Al(N(CH3)2)Cl* → Al(N(CH3)2)* + Cl* on the Al/Sc-terminated Al3Sc(111) surface / harmonic transition-state theory on optB88-vdW//rev-vdW-DF2 (remark: the same calculation in rev-vdW-DF2 missed its lab check on barriers) / log10 of the forward rate constant in s⁻¹ (200 °C): 8.8 / log10 of the forward rate constant in s⁻¹ (300 °C): 9.7 / log10 of the forward rate constant in s⁻¹ (400 °C): 10.3 / log10 of the backward rate constant in s⁻¹ (300 °C, per site at unit coverages): 11.2
reaction Cu(iPr-amd)* + O* → Cu* + CH3CH(CH3)NC(CH3)(O)NCH(CH3)CH3* on Cu(111), iPr-amd: N,N'-diisopropylacetamidinate / harmonic transition-state theory on r²SCAN+rVV10//rev-vdW-DF2 (remark: the same calculation in rev-vdW-DF2 missed its lab check on barriers) / log10 of the forward rate constant in s⁻¹ (200 °C, per site at unit coverages): -5.8 / log10 of the forward rate constant in s⁻¹ (300 °C, per site at unit coverages): -2.7 / log10 of the forward rate constant in s⁻¹ (400 °C, per site at unit coverages): -0.5 / log10 of the backward rate constant in s⁻¹ (300 °C, per site at unit coverages): 11.8
decomposition of surface-bound CH3CH(CH2)OH to surface-bound CH3C(CH2)OH and hydrogen adatom on Ru(0001) / harmonic transition-state theory on r²SCAN+rVV10//rev-vdW-DF2 (remark: the same calculation in rev-vdW-DF2 missed its lab check on barriers) / log10 of the forward rate constant in s⁻¹ (200 °C): 10.1 / log10 of the forward rate constant in s⁻¹ (300 °C): 10.6 / log10 of the forward rate constant in s⁻¹ (400 °C): 10.9 / log10 of the backward rate constant in s⁻¹ (300 °C, per site at unit coverages): 5.1
*Al(C2H5)2 → *Al(C2H5) + *C2H5 on the Al-terminated (110) facet of Al3Ta / harmonic transition-state theory on rev-vdW-DF2 (remark: this method missed its lab check on barriers; no saddle was found on the path) / log10 of the forward rate constant in s⁻¹ (200 °C): 10.8 / log10 of the forward rate constant in s⁻¹ (300 °C): 11.3 / log10 of the forward rate constant in s⁻¹ (400 °C): 11.6 / log10 of the backward rate constant in s⁻¹ (300 °C, per site at unit coverages): 13.1
the reaction AlH(CH3)* → Al(CH3)* + H* on Al/Ir-terminated IrAl(110) / harmonic transition-state theory on rev-vdW-DF2 (remark: this method missed its lab check on barriers; a bond is so stretched that an adsorbate may be little more than its pieces) / log10 of the forward rate constant in s⁻¹ (200 °C): 12.0 / log10 of the forward rate constant in s⁻¹ (300 °C): 12.2 / log10 of the forward rate constant in s⁻¹ (400 °C): 12.4
splitting of surface-bound NH2NH into surface-bound NH2 and NH on the nitrogen-terminated (10-11) face of the epsilon phase of TaN / harmonic transition-state theory on r²SCAN+rVV10//rev-vdW-DF2 (remark: the same calculation in rev-vdW-DF2 missed its lab check on barriers) / log10 of the forward rate constant in s⁻¹ (200 °C): 10.2 / log10 of the forward rate constant in s⁻¹ (300 °C): 10.8 / log10 of the forward rate constant in s⁻¹ (400 °C): 11.2 / log10 of the backward rate constant in s⁻¹ (300 °C, per site at unit coverages): -17.8
reaction Pt(CH2)(CH3)(cod)* → Pt(CH3)(cod)* + CH2* on Si-terminated PtSi(011) (axes b < a < c), cod: 1,5-cyclooctadiene / harmonic transition-state theory on optB88-vdW//rev-vdW-DF2 (remark: the same calculation in rev-vdW-DF2 missed its lab check on barriers) / log10 of the forward rate constant in s⁻¹ (200 °C): 3.5 / log10 of the forward rate constant in s⁻¹ (300 °C): 5.3 / log10 of the forward rate constant in s⁻¹ (400 °C): 6.5 / log10 of the backward rate constant in s⁻¹ (300 °C, per site at unit coverages): 6.9
the reaction Al(CH3CH(CH2)CH3)2* + TiBr4* → Al(CH3CH(CH2)CH3)2Br* + TiBr3* on Al-terminated Al3Ti(110) / harmonic transition-state theory on optB88-vdW//rev-vdW-DF2 (remark: the same calculation in rev-vdW-DF2 missed its lab check on barriers; the program warned about an electronic state; close to its periodic image, so may depend on the cell's size; further bonds break past the saddle) / log10 of the forward rate constant in s⁻¹ (200 °C, per site at unit coverages): 6.9 / log10 of the forward rate constant in s⁻¹ (300 °C, per site at unit coverages): 7.7 / log10 of the forward rate constant in s⁻¹ (400 °C, per site at unit coverages): 8.3 / log10 of the backward rate constant in s⁻¹ (300 °C, per site at unit coverages): 10.3
reaction Mo(PhEt)2* → Mo(cyclo[C(CHCH3)CHCHCHCHCH])(PhEt)* + H* on Mo(110), PhEt: ethylbenzene / harmonic transition-state theory on RPBE//rev-vdW-DF2 (remark: the reactant is unbound in this method, so this means little) / log10 of the forward rate constant in s⁻¹ (200 °C): 9.7 / log10 of the forward rate constant in s⁻¹ (300 °C): 10.4 / log10 of the forward rate constant in s⁻¹ (400 °C): 10.9
the reaction CCHCH2CCCH2CHC* → CCHCH2CCCHCHC* + H* on Rh(211) / harmonic transition-state theory on optB88-vdW//rev-vdW-DF2 (remark: the same calculation in rev-vdW-DF2 missed its lab check on barriers) / log10 of the forward rate constant in s⁻¹ (200 °C): 7.6 / log10 of the forward rate constant in s⁻¹ (300 °C): 8.6 / log10 of the forward rate constant in s⁻¹ (400 °C): 9.3 / log10 of the backward rate constant in s⁻¹ (300 °C, per site at unit coverages): 3.4
Ir(CH2CHCH2)3* → Ir(CH2CHCH2)2* + CH2CHCH2* on Ir(211) / harmonic transition-state theory on optB88-vdW//rev-vdW-DF2 (remark: the same calculation in rev-vdW-DF2 missed its lab check on barriers) / log10 of the forward rate constant in s⁻¹ (200 °C): 11.1 / log10 of the forward rate constant in s⁻¹ (300 °C): 11.5 / log10 of the forward rate constant in s⁻¹ (400 °C): 11.7 / log10 of the backward rate constant in s⁻¹ (300 °C, per site at unit coverages): -2.7 / log10 of the reaction probability per collision from the gas (300 °C): 0.0
H transfer from adsorbed SiH2F2 to the Mo/Si-terminated tetragonal MoSi2(110) surface to give SiHF2* and H* / harmonic transition-state theory on optB88-vdW//rev-vdW-DF2 (remark: the same calculation in rev-vdW-DF2 missed its lab check on barriers; it probably has a faster way to split) / log10 of the forward rate constant in s⁻¹ (200 °C): 12.6 / log10 of the forward rate constant in s⁻¹ (300 °C): 12.7 / log10 of the forward rate constant in s⁻¹ (400 °C): 12.7 / log10 of the backward rate constant in s⁻¹ (300 °C, per site at unit coverages): 12.0 / log10 of the reaction probability per collision from the gas (300 °C): 0.0
the reaction Si3H8* → SiH3SiH2* + SiH3* on Si-terminated NiSi2(111) / harmonic transition-state theory on RPBE//rev-vdW-DF2 (remark: the reactant is unbound in this method, so this means little) / log10 of the forward rate constant in s⁻¹ (200 °C): 1.2 / log10 of the forward rate constant in s⁻¹ (300 °C): 3.1 / log10 of the forward rate constant in s⁻¹ (400 °C): 4.4
*CCHCHCHCC → *CHCHCHC + *C2 on the Al-terminated (100) facet of RuAl / harmonic transition-state theory on optB88-vdW//rev-vdW-DF2 (remark: the same calculation in rev-vdW-DF2 missed its lab check on barriers) / log10 of the forward rate constant in s⁻¹ (200 °C): 5.9 / log10 of the forward rate constant in s⁻¹ (300 °C): 7.3 / log10 of the forward rate constant in s⁻¹ (400 °C): 8.3 / log10 of the backward rate constant in s⁻¹ (300 °C, per site at unit coverages): 9.9
TiSi2(131) surface step SiH2Cl2(ad) → SiHCl2(ad) + H(ad) (Strukturbericht C54, Si/Ti-terminated, cell edges a < b < c) / harmonic transition-state theory on r²SCAN+rVV10//rev-vdW-DF2 (remark: the same calculation in rev-vdW-DF2 missed its lab check on barriers; it probably has a faster way to split) / log10 of the forward rate constant in s⁻¹ (200 °C): 12.5 / log10 of the forward rate constant in s⁻¹ (300 °C): 12.5 / log10 of the forward rate constant in s⁻¹ (400 °C): 12.5 / log10 of the backward rate constant in s⁻¹ (300 °C, per site at unit coverages): 8.5 / log10 of the reaction probability per collision from the gas (300 °C): 0.0
the reaction cyclo[CH(SiI3)CHCHCHCH]* → (Cp)* + SiI3* on Si-terminated NbSi2(10-12) / harmonic transition-state theory on rev-vdW-DF2 (remark: this method missed its lab check on barriers) / log10 of the forward rate constant in s⁻¹ (200 °C): 6.1 / log10 of the forward rate constant in s⁻¹ (300 °C): 7.6 / log10 of the forward rate constant in s⁻¹ (400 °C): 8.6 / log10 of the backward rate constant in s⁻¹ (300 °C, per site at unit coverages): -0.5 / log10 of the reaction probability per collision from the gas (300 °C): 0.0
reaction of surface-bound MoO(OH) with one hydrogen adatom that leaves MoO and H2O adsorbed on the Mo/N-terminated (001) face of beta-phase Mo2N / harmonic transition-state theory on optB88-vdW//rev-vdW-DF2 (remark: the same calculation in rev-vdW-DF2 missed its lab check on barriers; the program warned about an electronic state; the saddle is only one stage's, and another may be higher; DFT didn't follow the whole path) / log10 of the forward rate constant in s⁻¹ (200 °C, per site at unit coverages): -11.5 / log10 of the forward rate constant in s⁻¹ (300 °C, per site at unit coverages): -7.2 / log10 of the forward rate constant in s⁻¹ (400 °C, per site at unit coverages): -4.2 / log10 of the backward rate constant in s⁻¹ (300 °C, per site at unit coverages): 10.4
cleavage of Al(C2H5)I* into AlI* and C2H5* on γ-TiAl(110) terminated by Al / harmonic transition-state theory on RPBE//rev-vdW-DF2 / log10 of the forward rate constant in s⁻¹ (200 °C): 7.7 / log10 of the forward rate constant in s⁻¹ (300 °C): 8.5 / log10 of the forward rate constant in s⁻¹ (400 °C): 9.0 / log10 of the backward rate constant in s⁻¹ (300 °C, per site at unit coverages): 10.3
elementary step AlHF2* → AlF2* + H* at the Al/Ni-terminated (110) surface of NiAl / harmonic transition-state theory on optB88-vdW//rev-vdW-DF2 (remark: the same calculation in rev-vdW-DF2 missed its lab check on barriers) / log10 of the forward rate constant in s⁻¹ (200 °C): 12.8 / log10 of the forward rate constant in s⁻¹ (300 °C): 12.9 / log10 of the forward rate constant in s⁻¹ (400 °C): 13.0 / log10 of the backward rate constant in s⁻¹ (300 °C, per site at unit coverages): 11.7 / log10 of the reaction probability per collision from the gas (300 °C): 0.0
surface reaction HCHO* → HCO* + H* on the Ni-terminated δ-Ni2Si(100) surface (axes b < a < c) / harmonic transition-state theory on r²SCAN+rVV10//rev-vdW-DF2 (remark: the same calculation in rev-vdW-DF2 missed its lab check on barriers) / log10 of the forward rate constant in s⁻¹ (200 °C): 11.3 / log10 of the forward rate constant in s⁻¹ (300 °C): 11.6 / log10 of the forward rate constant in s⁻¹ (400 °C): 11.8 / log10 of the backward rate constant in s⁻¹ (300 °C, per site at unit coverages): 9.3 / log10 of the reaction probability per collision from the gas (300 °C): 0.0